Compound; Symmetry; Method; Hill shear modulus [GPa]; E_VRH [GPa]; Second-order elastic constant C11 [GPa]; Second-order elastic constant C12 [GPa]; Second-order elastic constant C13 [GPa]; Second-order elastic constant C33 [GPa]
AlInO3; R32, no. 155; r2SCAN; 96.57; 251.6; 376.1; 178.7; 125.9; 318.0